Simulation summary

r²SCAN predicts that tetragonal AcPtGe (I41md, No. 109) has a calculated E_gap of 0.00 eV.
HSE gives tetragonal lithium lutetium fluoride (I41/a, No. 88) a cell volume per atom of 11.6 Å³ per atom.